Calculated properties

| compound | space group | system | method | theoretical VBM–CBM gap [eV] | expt. |
|---|---|---|---|---|---|
| Co3Ni2Ag(11-20) slab | P-6m2 | 5.1 Å film | PBEsol | 0.00 | - |
| Ir2Co5(11-20) slab | R-3m | 3.9 Å film | r²SCAN | 0.00 | - |
| MgSc2B6(10-10) slab | P6/mmm | 9.3 Å film | HSE06 | 0.00 | - |
| Ti8Co6PdPt | P2/m | - | HSE06 | 0.00 | - |
| YNi2CuGa4(10-10) slab | R-3m | 3.5 Å film | N12 | 0.00 | - |
| PtNi2 | C2/m | (100) surface, 3.9 Å film | HSE06 | 0.00 | - |
| sodium peroxide (NaO) | P63/mmc | - | HSE06 | 3.88 | - |
| MgTi4InN2(11-20) slab | P-6m2 | 6.1 Å film | PBEsol+DMFT | 0.00 | - |
| CoTaNbSe6 | Cm | - | MGGAC | 0.00 | - |
| Nb4AlC2As(11-20) slab | P-6m2 | 4.8 Å film | HSE12s | 0.00 | - |
| HfZn2Ga2(110) slab | Cmcm | 7.6 Å film | HSE06 | 0.00 | - |
| Pt6Ag5(100) slab | C2/m | 22.1 Å film | HSE12 | 0.00 | - |
| CoRu3Ag6Cu6 | Pm | - | HSE12 | 0.00 | - |
| CoPt8 | I4/mmm | (110) surface, 11.7 Å film | HSE06 | 0.00 | - |
| SiGe | P21 | - | mBEEF | 0.79 | Si0.5Ge0.5 (alloy, amorphous): optical gap 1.43 eV (film, hydrogenated a-Si,Ge:H, about 50 at.% Ge, magnetron sputtered, Tauc plot) |
| YCuIn(10-10) slab | P-62m | 6.4 Å film | r²SCAN | 0.00 | - |